Computed values

At the r2SCAN+rVV10 level, Cs₃AgCu₂Cl₈ (space group C2/m, No. 12) shows a formation enthalpy of -1.45 eV per atom. At the DFT (r2SCAN) level, Ca₄Ga₂Si₅ (space group P2/m, No. 10) shows a formation enthalpy of -0.42 eV per atom. At the r2SCAN+U level, CsScPuBr₆ (space group P312, No. 149) shows a formation enthalpy of -1.98 eV per atom. According to DFT (r2SCAN), Sr₃Au₉In₂ (space group Immm, No. 71) has a formation enthalpy of -0.60 eV per atom. According to r2SCAN+rVV10, C17H15BrO2 (space group P21) has a formation enthalpy of -0.10 eV per atom. At the DFT (r2SCAN) level, RbBa₂Os₃O₁₂ (space group R3̄m, No. 166) shows a formation enthalpy of -1.71 eV per atom. According to DFT (r2SCAN), CaZr₄Ir₅ (space group P4/mmm, No. 123) has a formation enthalpy of -0.81 eV per atom. At the DFT (r2SCAN) level, MgTi₂ (space group I4/mmm, No. 139) shows a formation enthalpy of 0.03 eV per atom. According to DFT (r2SCAN), Ba₄Zn₃Al (space group Pmm2, No. 25) has a formation enthalpy of -0.20 eV per atom. According to DFT (r2SCAN), Pt₈CuGa₂ (space group C2/m, No. 12) has a formation enthalpy of -0.31 eV per atom. According to DFT (r2SCAN), Fe3Rh4Zn (space group Pmmm) has a formation enthalpy of -0.32 eV per atom. According to r2SCAN+rVV10, AuSn₃Te₂ (space group I4/mmm, No. 139) has a formation enthalpy of -0.16 eV per atom. At the DFT (r2SCAN) level, LaAu₂Al₄Ge (space group P4/nmm, No. 129) shows a formation enthalpy of -0.68 eV per atom. According to r2SCAN+rVV10, C₉H₆O₇Sr (space group P1̄, No. 2) has a formation enthalpy of -0.92 eV per atom. At the DFT (r2SCAN) level, V₂Co₅GaB₂ (space group P4/mbm, No. 127) shows a formation enthalpy of -0.30 eV per atom. According to DFT (r2SCAN), La2Pd3As (space group Fmmm) has a formation enthalpy of -1.03 eV per atom. According to DFT (r2SCAN), Ti₄Zn₅Ga (space group C2/m, No. 12) has a formation enthalpy of -0.27 eV per atom. At the DFT (r2SCAN) level, VRu₆Ga₅ (space group Immm, No. 71) shows a formation enthalpy of -0.41 eV per atom. According to DFT (r2SCAN), Nb4Rh5Ga (space group Pmmm) has a formation enthalpy of -0.49 eV per atom. At the r2SCAN+rVV10 level, C5H5CoN7O2 (space group P21/c) shows a formation enthalpy of -0.02 eV per atom. At the DFT (r2SCAN) level, ordered ScIn₀.₅Al₀.₅ (space group Cmmm, No. 65) shows a formation enthalpy of -0.49 eV per atom. At the DFT (r2SCAN) level, BaAgIn₄ (space group Cmcm, No. 63) shows a formation enthalpy of -0.37 eV per atom. At the DFT (r2SCAN) level, RbNa₃WO₅ (space group C2/m, No. 12) shows a formation enthalpy of -2.16 eV per atom. At the DFT (r2SCAN) level, SrPtZn₂ (space group R3̄m, No. 166) shows a formation enthalpy of -0.61 eV per atom.